BaMg2PtAg (Fmm2) was studied in HSEsol, where its DOS within ~0.4 eV of E_F equals 0.376 states/eV per atom. Within r2SCAN meta-GGA, a neutral missing Ta atom (V_Ta) (site 3 of 3) in triclinic Ta₃Mo (P1̄) (32-atom host supercell) is found to have a DOS within ~0.4 eV of E_F of 0.961 states/eV per atom. A neutral Rh-on-Pd antisite (site 2 of 3) in Ca4RhPd3 (P4/mmm) (32-atom cell) was studied in DFT-LDA, where its DOS within ~0.4 eV of E_F equals 0.412 states/eV per atom. Within TM, Hf2NbCN2 (I4mm) is found to have a DOS within ~0.4 eV of E_F of 0.315 states/eV per atom. Within HSE06 hybrid DFT, a neutral missing K atom (V_K) in orthorhombic K₂CuPbN₆O₁₂ (Fmmm) (44-atom host supercell) (remark: doubtful: the run may have ended in a false, metastable or unconverged electronic or spin state) is found to have a DOS within ~0.4 eV of E_F of 0.059 states/eV per atom, a spin polarization near E_F of -95.70 % and a maximum atom-resolved spin moment of 0.709 Bohr magnetons. Zn substituting for Ni in Zr4NiGa (I422) (1 in 4) was studied in r2SCAN meta-GGA, where its DOS within ~0.4 eV of E_F equals 1.082 states/eV per atom. orthorhombic MoPtNi₂ (Pnma) was studied in HSEsol, where its DOS within ~0.4 eV of E_F equals 0.514 states/eV per atom. Within r2SCAN+rVV10, CrZn6 (I4/mmm) is found to have a DOS within ~0.4 eV of E_F of 0.340 states/eV per atom and a maximum atom-resolved spin moment of 2.955 Bohr magnetons.